Crystal  Symmetry  Case  Method  Remark  Result
Fe8Co2Si  C2/m  (100) surface, 20.6 Å film  HSE06 hybrid DFT  doubtful: it includes the strain energy of another functional's geometry  surface energy γ 2.40 J m-2
In3Ga2PAs4  Cm  -  DFT (PBEsol)  without LO-TO splitting  highest-frequency Γ mode without LO–TO splitting 336 cm-1
PdCu4Au2  P-4m2  -  r2SCAN meta-GGA  -  volume per atom 14.8 Å³/atom
Cr$_{2}$Ti  Fd-3m, #227  Nb atom occupying a Ti lattice site, on 1 of 8 sublattice sites  r2SCAN+SOC  -  substitution energy -0.02 eV
TiRu3O8  P2/m  neutral O vacancy (site 4 of 4), 48-atom cell  HSE06 hybrid DFT  -  average DOS within approximately ±0.4 eV of the Fermi level 0.236 states/eV per atom
MoPt5Cu4  P4/mmm  (101) surface, 5.4 Å film  optPBE-vdW  -  WF 5.23 eV
Ge$_{8}$SiSn$_{3}$  P3m1, #156  Ga atom occupying a Si lattice site, on 1 of 4 sublattice sites  MS1  doubtful: it includes the strain energy of another functional's geometry  substitution energy -0.36 eV
Ba2Au3InGa4  P-4m2  neutral Ga-on-Au antisite (4-fold site), 30-atom cell  HSE06 hybrid DFT  -  average DOS within approximately ±0.4 eV of the Fermi level 0.400 states/eV per atom
CoNiRu (100) surface  C2/m, #12  d$_{slab}$ = 5.2 Å  HSE06 hybrid DFT  doubtful: it includes the strain energy of another functional's geometry  surface energy γ 1.86 J m-2
FeMnNi$_{2}$ (11-20) surface  R3m, #160  d$_{slab}$ = 4.9 Å  r2SCAN meta-GGA  doubtful  WF 4.05 eV
F$_{6}$GaLiTl$_{2}$  P-3m1, #164  neutral Tl vacancy, supercell size: 30 atoms  DFT-LDA  -  M$_{tot}$ per cell 0.999 μB; largest local magnetic moment (spin contribution) 0.312 μB
Cl$_{6}$IrMgRb  P312, #149  neutral interstitial Rb, supercell size: 27 atoms  DFT (PBEsol)  -  M$_{tot}$ per cell 1 μB; largest local magnetic moment (spin contribution) 0.193 μB
Ba2AlSiP  P21/m  (010) surface, 4.3 Å film  HSE06 hybrid DFT  -  mean nearest-neighbour distance 2.666 Å; film thickness (nucleus to nucleus) 3.475 Å; shortest nearest-neighbor distance 2.322 Å
Ni$_{5}$Sn (100) surface  Cmmm, #65  d$_{slab}$ = 7.3 Å  HSE06 hybrid DFT  -  theoretical electronic band gap 0.00 eV
C$_{4}$NbSi$_{2}$W (11-20) surface  P3m1, #156  d$_{slab}$ = 6.3 Å  r2SCAN+SOC  -  WF 4.25 eV
AlO$_{8}$ScTa$_{2}$ (100) surface  Cmmm, #65  d$_{slab}$ = 9.7 Å  SOGGA  -  ionisation energy 5.98 eV
HfSTe  P-3m1, #164  Sb atom occupying a Te lattice site, on 1 of 8 sublattice sites  DFT-LDA  -  average DOS within approximately ±0.4 eV of the Fermi level 0.329 states/eV per atom
Ca6Zn5Sn  Immm  (100) surface, 7.7 Å film  r2SCAN+D3(BJ)  -  average DOS within approximately ±0.2 eV of the Fermi level 0.702 states/eV per atom
Al$_{2}$Mo$_{3}$W$_{3}$  Pmm2, #25  Hf atom occupying a W lattice site (site 1 of 2), on 1 of 12 sublattice sites  BEEF-vdW  -  average DOS within approximately ±0.4 eV of the Fermi level 0.410 states/eV per atom
Sc$_{4}$Se$_{3}$Te$_{3}$  C2, #5  -  SCAN  doubtful: it includes the strain energy of another functional's geometry  formation energy per atom -1.58 eV atom⁻¹
Al$_{2}$CaSi$_{2}$  P6$_{3}$/mmc, #194  Ge atom occupying a Si lattice site, on 1 of 12 sublattice sites  DFT-LDA  -  average DOS within approximately ±0.4 eV of the Fermi level 0.198 states/eV per atom
AlCl6Co  -  Ge incorporated on the Co sublattice in a sheet, sublattice concentration 1/4  DFT-LDA  doubtful: the cells may be in different spin or electronic states, so their differences needn't come from the stated change  theoretical widest band gap in the vicinity of the Fermi level 1.096 eV; theoretical electronic gap between occupied and empty levels 0.029 eV
Br$_{2}$Cl$_{4}$CsRbRu  I-4m2, #119  -  MACE-MPA-0 (machine-learned potential)  -  volume per atom 33.2 Å³/atom
GeLa$_{2}$Pd$_{2}$  P4/mbm, #127  -  DFT (PBEsol)  -  lowest zone-center optical phonon frequency (negative if imaginary) 28.75 cm-1